According to rVV10, Zr₃S₂Se₄ in P3̄m1, trigonal has an atomic volume of 25 Å^3/atom.